First-principles data

Fe3ZnC (space group Pm-3m) | MACE-MPA-0 (machine-learned potential) | V/N: 10.8 A^3/atom
monoclinic SnSSe (space group P2/m, No. 10), two-dimensional (2D) nanosheet, 5 layers | PBEsol+D3 | E_vac − E_CBM: 5.26 eV
orthorhombic In2Ga2P3As (space group Cmm2, No. 35) | r2SCAN | V/N: 23.5 A^3/atom
CuPt-type InGaAs2, (11-20) face, 8.4 Å film | PBE | E_vac − E_CBM: 4.02 eV
hexagonal MoRu (space group P-6m2, No. 187), (11-20) face, 6.9 Å film | PET-OMat-S (machine-learned potential) | E_surf: 2.58 J/m²
tetragonal Li3In (space group I4/mmm, No. 139), (100) face, 8.4 Å film | PBE | E_surf: 0.60 J/m²
rhombohedral Al4C3 (space group R-3m, No. 166), neutral C antisite on the Al site (C_Al) (4-fold site), under -1.5% of biaxial strain in the (0001) plane, 28-atom cell, C-rich | vdW-DF-cx (remark: doubtful: it includes the strain energy of another functional's geometry) | formation energy: 5.20 eV
orthorhombic BaSrPb2O6 (space group Imm2, No. 44) | r2SCAN | electron band mass: 0.44 m0